Simulation summary

We ran DFT (r2SCAN) on Ca3MoO5 (Pnma) and found that its calculated VBM–CBM gap is 0.00 eV. When CoFeH3Hf (C2) is calculated with DFT (PBEsol), the volume is 7.9 Å³ per atom. When LuRu4Sn2V (P4/mmm) is calculated with DFT (r2SCAN), the calculated VBM–CBM gap is 0.00 eV. When Ga2GeN4Sr (Cc) is calculated with DFT (r2SCAN), the net spin moment is 0.00 Bohr magnetons per atom.